We ran MACE-MPA-0 (machine-learned potential) on AlB2P2As [Imm2] and found that its θ_D^el is 519.4 K.